Computed values

Task: estimate the r2SCAN on r2SCAN+rVV10 geometries result for a surface Ru atom (bonded to 2 H and 9 Ru, and to O of the adsorbate; level with the adsorbate-free surface's top heavy atom; one of 3 alike) beside reacted O2 (turned into HO2 (with H from the slab, on Ru)) on Ru(0001), with a full layer of H in fcc hollows (coverage 0.99 per nm²) (remark: other products may be lower).
Answer: ground-state q_Bader(Ru) 0.29 e, Bader charge of Ru with the core hole (hole charge included) -0.03 e and peak-to-peak variation of the initial-state ruthenium 3d5/2 shift among like atoms 0.09 eV

Q: What does r2SCAN on r2SCAN+rVV10 geometries give for a surface Ru atom (bonded to 6 Al and 4 Ru, and to Cl of the adsorbate; 0.1 Å above the adsorbate-free surface's top heavy atom; one of 3 alike) beside intact adsorbed MoOCl4 on bare RuAl(110) (coverage 1.00 per nm²) (remark: at best metastable, as a reacted form is lower)?
A: The ground-state q_Bader(Ru) is -1.59 e, the Bader charge of Ru with the core hole (hole charge included) is -1.45 e and the peak-to-peak variation of the initial-state ruthenium 3d5/2 shift among like atoms is 0.05 eV.